DFT results

Q: What does DFT (LDA) give for CoNiBe₂ (Fm3̄m)?
A: The calculated density is 6.86 g cm⁻³ and the electronic density of states at the Fermi level N(E_F) is 0.35 per eV per atom.

Q: What does DFT-r2SCAN give for orthorhombic ruthenium diboride?
A: The calculated density is 7.58 g cm⁻³, the cohesive energy is 6.54 eV atom⁻¹ and the electronic density of states at the Fermi level N(E_F) is 0.182 per eV per atom.
Experiment gives it a density of 7.567 g/cm³ (X-ray).

Q: What does DFT-PBE give for CuCr₂S₄ (copper thiochromite) (Cmmm)?
A: The calculated density is 4.24 g cm⁻³, the E_hull (compound itself excluded from the hull) is 301 meV atom⁻¹, the cohesive energy is 3.77 eV atom⁻¹ and the electronic density of states at the Fermi level N(E_F) is 0.43 per eV per atom.

Task: estimate the DFT-r2SCAN result for CeZr₃NbN₅ (R3m).
Answer: calculated density 7.74 g cm⁻³, cohesive energy 6.90 eV atom⁻¹ and electronic density of states at the Fermi level N(E_F) 0.41 per eV per atom

Task: estimate the DFT-PBE result for CeRh₂Hg (Fm3̄m).
Answer: calculated density 11.98 g cm⁻³, E_hull (compound itself excluded from the hull) 40 meV atom⁻¹, cohesive energy 4.49 eV atom⁻¹ and electronic density of states at the Fermi level N(E_F) 1.04 per eV per atom

Q: What does DFT-PBE give for MnTiO4 (I41md)?
A: The calculated density is 4.60 g cm⁻³, the E_hull (compound itself excluded from the hull) is 41 meV atom⁻¹ and the cohesive energy is 5.94 eV atom⁻¹.

Task: estimate the DFT-PBE result for Ca₄La₃As₃ (P6₃mc).
Answer: calculated density 4.27 g cm⁻³, cohesive energy 3.77 eV atom⁻¹ and electronic density of states at the Fermi level N(E_F) 0.61 per eV per atom

Q: What does r2SCANh give for KLi2Rh (Fm-3m)?
A: The calculated density is 3.41 g cm⁻³.

Task: estimate the DFT-r2SCAN result for RbSrBr₃ (Pnma).
Answer: calculated density 3.54 g cm⁻³, E_hull (compound itself excluded from the hull) 9 meV atom⁻¹ and cohesive energy 3.57 eV atom⁻¹

Task: estimate the DFT-r2SCAN result for TlOCl (thallium oxychloride) (P4/nmm).
Answer: calculated density 8.21 g cm⁻³, E_hull (compound itself excluded from the hull) 106 meV atom⁻¹, cohesive energy 2.80 eV atom⁻¹ and electronic density of states at the Fermi level N(E_F) 0.08 per eV per atom

Q: What does DFT-r2SCAN give for SrCaSn (Pnma)?
A: The calculated density is 3.90 g cm⁻³, the E_hull (compound itself excluded from the hull) is -36 meV atom⁻¹ and the cohesive energy is 3.19 eV atom⁻¹.

Q: What does r2SCAN+U+rVV10 give for MnRuCl₆ (R3)?
A: The calculated density is 3.28 g cm⁻³ and the E_hull (compound itself excluded from the hull) is 3 meV atom⁻¹.

Q: What does DFT-r2SCAN give for scheelite-type rubidium pertechnetate?
A: The calculated density is 3.66 g cm⁻³ and the cohesive energy is 4.91 eV atom⁻¹.

Q: What does DFT-PBE give for LaNi₃RuB₄ (P1̄)?
A: The calculated density is 7.31 g cm⁻³, the E_hull (compound itself excluded from the hull) is 54 meV atom⁻¹, the cohesive energy is 6.00 eV atom⁻¹ and the electronic density of states at the Fermi level N(E_F) is 0.49 per eV per atom.

Task: estimate the DFT-r2SCAN result for MnCr₂Te₂Se₂ (R3m).
Answer: calculated density 5.57 g cm⁻³, E_hull (compound itself excluded from the hull) 20 meV atom⁻¹ and cohesive energy 3.51 eV atom⁻¹

Task: estimate the r2SCAN+U result for Ca₅Mn₂O₇ (P1̄).
Answer: calculated density 3.87 g cm⁻³ and E_hull (compound itself excluded from the hull) 20 meV atom⁻¹

Task: estimate the r2SCAN+rVV10 result for MnRhTe (F-43m).
Answer: calculated density 8.30 g cm⁻³, E_hull (compound itself excluded from the hull) 24 meV atom⁻¹, cohesive energy 4.37 eV atom⁻¹ and electronic density of states at the Fermi level N(E_F) 0.42 per eV per atom

Q: What does r2SCAN+rVV10 give for Pb₂(C₂O₄)Cl₂ (C2/m)?
A: The calculated density is 5.93 g cm⁻³, the E_hull (compound itself excluded from the hull) is 43 meV atom⁻¹ and the cohesive energy is 4.94 eV atom⁻¹.

Task: estimate the r2SCAN+rVV10 result for NaLaFe₄P₄ (P4/mmm).
Answer: calculated density 5.17 g cm⁻³, E_hull (compound itself excluded from the hull) 34 meV atom⁻¹, cohesive energy 4.60 eV atom⁻¹ and electronic density of states at the Fermi level N(E_F) 0.18 per eV per atom

Q: What does DFT-r2SCAN give for Ba₄CaSn₃ (I4/mcm)?
A: The calculated density is 4.68 g cm⁻³, the E_hull (compound itself excluded from the hull) is 38 meV atom⁻¹ and the cohesive energy is 3.27 eV atom⁻¹.

Q: What does DFT-r2SCAN give for LiTiTe₂ (P3̄m1)?
A: The calculated density is 5.38 g cm⁻³, the E_hull (compound itself excluded from the hull) is 0 meV atom⁻¹, the cohesive energy is 3.68 eV atom⁻¹ and the electronic density of states at the Fermi level N(E_F) is 0.30 per eV per atom.

Q: What does DFT-r2SCAN give for TiMnCoGe (P4₂/mmc)?
A: The calculated density is 7.53 g cm⁻³, the E_hull (compound itself excluded from the hull) is 148 meV atom⁻¹, the cohesive energy is 4.47 eV atom⁻¹ and the electronic density of states at the Fermi level N(E_F) is 0.34 per eV per atom.

Task: estimate the DFT-r2SCAN result for LuYF₆ (P1̄).
Answer: calculated density 6.05 g cm⁻³, E_hull (compound itself excluded from the hull) 17 meV atom⁻¹ and cohesive energy 6.14 eV atom⁻¹

Task: estimate the DFT-PBE result for SrLaRh (P3̄m1).
Answer: calculated density 4.73 g cm⁻³, E_hull (compound itself excluded from the hull) 148 meV atom⁻¹, cohesive energy 4.18 eV atom⁻¹ and electronic density of states at the Fermi level N(E_F) 1.10 per eV per atom